Simulation summary

optB88-vdW//rev-vdW-DF2 run on SiI3 adsorbed on Mo(111) (remark: the same calculation in rev-vdW-DF2 missed its lab check; some starts fell apart, so it may be short-lived) finished: formation energy (against HI(g), SiH4(g) and H2(g)) = -5.64 eV
HSE06 (relaxed in HSE06) run on interstitial O in amorphous InGaZnO4 of low density (5.24 g/cm³), at a site where it rests at charge 0 as a peroxide ion, with O bonded to Ga at 1.93 Å, In at 2.14 Å, and O bonded to In at 2.24 Å, Zn at 2.31 Å, In at 2.31 Å, Fermi level at the conduction band minimum, against ½O2 (remark: a learned potential made the glass; not checked against measurements, and a related check on crystals missed; one site in one model) finished: formation energy (charge 0) = 1.01 eV, formation energy (charge -1) = 0.48 eV, formation energy (charge -2) = -0.59 eV
rev-vdW-DF2 run on CH2CHC/Rh(111) adsorption system (remark: this method missed its lab check) finished: formation energy (against CH4(g) and H2(g)) = 2.57 eV
optB88-vdW//rev-vdW-DF2 run on atomic H adsorbed on Ru(0001) precovered with 1.9 dmbd per nm², 1.59 nm² cell, dmbd: 2,3-dimethylbutadiene (remark: the same calculation in rev-vdW-DF2 missed its lab check on clean surfaces) finished: formation energy (against H2(g)) = -0.47 eV
HISS run on a-SiO2/a-InGaZnO4 interface with a nearby oxygen vacancy, 0.3 Å into the amorphous SiO2 from interface 1, at a site bonded to 1 In + 1 Si + 1 Zn, Fermi level at the VBM of amorphous InGaZnO4, against O2 molecules (remark: one site in one model; a nearby site is lower; a lower state of another sort isn't counted; not converged with the cell's size; not checked against measurements) finished: formation energy (charge +2) = -1.24 eV
rev-vdW-DF2 run on COOH/Ir(111) (methylcyclopentadienyl precoverage 1.9 nm⁻²), 1.61 nm² cell (remark: this method missed its lab check on clean surfaces) finished: formation energy (against H2O(g), CH4(g) and H2(g)) = 0.99 eV
RPBE//rev-vdW-DF2 run on Al/Ir-terminated IrAl(110) with adsorbed PF2 (remark: the same calculation in rev-vdW-DF2 missed its lab check) finished: formation energy (against HF(g), PH3(g) and H2(g)) = -2.13 eV
optB88-vdW//rev-vdW-DF2 run on HCOO/W(110) adsorption system (remark: the same calculation in rev-vdW-DF2 missed its lab check) finished: formation energy (against H2O(g), CH4(g) and H2(g)) = -0.29 eV